{"compound": "gaseous Mo(NtBu)2Br2", "system": "name: dibromobis(tert-butylimido)molybdenum", "method": "binary-encounter-Bethe (BEB) theory on Hartree-Fock orbitals with an ωB97M-V threshold", "remark": "not checked against measurements; Hartree-Fock's electronic state may differ from DFT's", "peak total electron-impact ionisation cross-section [Å²]": 35.8, "electron energy at the peak of the ionisation cross section [eV]": 74}
{"compound": "aqueous conversion of [Hg(NH3)(H2O)5]²⁺ (distorted octahedral, singlet) to [Hg(NH3)(H2O)3]²⁺ (seesaw, singlet)", "system": "balanced by liquid water", "method": "ωB97M-V/SMD//B3LYP-D4 with no outer waters", "remark": "not checked against measurements", "standard Gibbs energy difference (products − reactants) at 25 °C [kJ mol⁻¹]": -4.3}
{"compound": "Hf(NH₂)Cl₄(a) → Hf(NH)Cl₄(a) + H(a) on HfN(100)-Hf/N", "method": "r2SCAN+rVV10//rev-vdW-DF2", "remark": "this method puts whole depositions too far uphill; the program warned about an electronic state", "energy of reaction with all species adsorbed separately [eV]": -0.43}
{"compound": "bare tungsten(110)", "system": "reaction HfCl4 → HfCl3* + Cl* at a full inhibitor layer of diethyl sulfide (bound by Et2S → C2H5S* + C2H5*; 2.7 per nm²), less one molecule per cell,, 1.48 nm² cell", "method": "r2SCAN+rVV10", "reacting Hf···Cl separation at the transition state [Å]": 4.23, "reacting Hf···W separation at the transition state [Å]": 3.19, "reacting Cl···W separation at the transition state [Å]": 2.53}
{"compound": "Mo₃Si (trimolybdenum silicide)", "space_group": "Pm3̄n", "system": "Si_{Mo} defect", "method": "LAK + defect scattering theory", "remark": "not checked against measurements", "residual resistivity increase per at.% of defects, dilute limit [μΩ cm per at.%]": 14.2}
{"compound": "P21/c HfO₂ with 3.12% of the cations replaced by Y and 3.12% by Nb", "system": "stress-free, one quasi-random Hf30YNbO64 cell", "method": "r2SCAN+rVV10", "angle between the a and c axes of the monoclinic cell (β) [deg]": 99.2, "cell volume per cation [Å3]": 34.33}
{"compound": "a Ge vacancy near the interface of SiO2 on Si0.75Ge0.25(001) strained to Si", "system": "7.7 Å into the Si0.75Ge0.25 from interface 1, at a site bonded to 1 Ge + 3 Si, Fermi level at the VBM of Si0.75Ge0.25, against Ge", "method": "HISS", "remark": "one site in one model; not converged with the cell's size; not checked against measurements", "E_form(q = -1) [eV]": 4.96, "E_form(q = -2) [eV]": 5.97}
{"compound": "bare copper(111)", "system": "reaction C5H9O2* + H2 → tBuCOOH + H* at a full inhibitor layer of pivalic acid (bound by tBuCOOH → C5H9O2* + ½ H2; 3.4 per nm²), 1.48 nm² cell", "method": "r2SCAN+rVV10", "remark": "this method missed its lab check on layers' densities and losses", "ΔE‡ (from the adsorbed state) [eV]": 0.72, "energy of the transition state with respect to the separated reactants [eV]": 0.49, "energy change of reaction from isolated reactants to adsorbed products [eV]": -0.07, "reaction energy between isolated reactants and isolated products [eV]": 0.62, "energy of desorption of the volatile product [eV]": 0.68}